Simulation summary

Formula; System; Theory; avg. bond length (stretching bonds) [Å]
β-Si3N4(0001) with 6.0 NH2 and 6.0 NH per nm²; "band of the N-H stretch of hydrogen-bonded NH2 bonded to two Si (the lower in wavenumber of 2 such; one mode per cell) at the reacting site before the step N-MoF5* + N2H4 → N-MoF4(NHNH2)* + HF (earlier: MoF6 binds at N-H and loses F as HF; one surface proton had also moved), 1.5 nm² cell"; GGA-PBEsol; 1.078